r2SCAN+rVV10 run on Si40C44H60 model of a-SiC:H at 42 at% H, reaction Si-H + HBr → Si-Br + H2 of one molecule with one Si-H bond, at one 1.48 Å bond picked as typical, with the attacked Si bonded to 1 H, 1 C and 2 Si, and the leaving H to 1 Si, with the molecule beside it, before it reacts (remark: the glass is a bond-switching model; other bonds change too; the molecule is no longer intact at the start) finished: Si–H distance (attacked atom to leaving atom) = 1.54 Å, Si–Br distance (attacked atom to the molecule's Br) = 4.42 Å, Br–H distance (Br from the molecule, H the transferred atom) = 3.28 Å, distance d between the departing hydrogen and the hydrogen being transferred = 2.17 Å